We ran SCAN+rVV10 on AlGa2PSb2 (Imm2, No. 44) and found that its CBM effective mass is 0.26 m_e.

We ran r²SCAN+D3(BJ) on C14H14N4O6 (P-1, No. 2) (uniaxial strain ∥ [010]: +2.4%) and found that its CBM effective mass is 4.63 m_e.

We ran HSE on ScHfNO2 (I212121) (+2% biaxial strain in the (001) plane, other dimensions held) and found that its CBM effective mass is 0.63 m_e.

When AuF6I (Fm-3m, No. 225) is calculated with r²SCAN, the CBM effective mass is 0.56 m_e.

We ran HSE on N-Nb2O5 (C2/m, No. 12) (ε_biax = -3.6% in the (001) plane) and found that its CBM effective mass is 0.85 m_e. Measurements on Nb2O5 (α) find an electron mass of 4 m_e (oxygen-deficient, n-type, Seebeck effect).

We ran GGA-PBEsol on LuNO2Ti (Imma, No. 74) and found that its CBM effective mass is 0.45 m_e.

We ran r²SCAN+D3(BJ) on ordered HfS0.5Se1.5 (P3m1, No. 156) and found that its CBM effective mass is 0.51 m_e.

We ran r²SCAN+D3(BJ) on BrI2 (C2, No. 5) (uniaxial strain ∥ [100]: +1%) and found that its CBM effective mass is 0.76 m_e.

When O6SbYZr (P-31m, No. 162) is calculated with r²SCAN, the CBM effective mass is 0.60 m_e.

When AlCd2NaTe4 (I-42m, No. 121) is calculated with GGA-PBEsol, the CBM effective mass is 0.12 m_e.

We ran rVV10 on C20H16Br2 (P-1, No. 2) (ε_biax = +1.6% in the (001) plane, all other strains zero) (remark: doubtful) and found that its CBM effective mass is 1.63 m_e.

We ran GGA-PBEsol on Mg2N3P (Cmce, No. 64) and found that its CBM effective mass is 0.41 m_e.

When Pb5SnTe7Zn (R3m, No. 160) is calculated with r²SCAN, the CBM effective mass is 0.19 m_e.

We ran HSE06+D3 on C6H3Cl3 (C2/c, No. 15) (P = 4 GPa) and found that its CBM effective mass is 2.26 m_e.

When triclinic Ag2Mo2O7 is calculated with GGA-PBEsol (remark: doubtful), the CBM effective mass is 1.54 m_e.

When BaI6SrTl2 (R3, No. 146) is calculated with PBEsol+D3 (remark: doubtful: it relaxed to a cell whose proportions differ from the given one's by over 8%), the CBM effective mass is 0.93 m_e.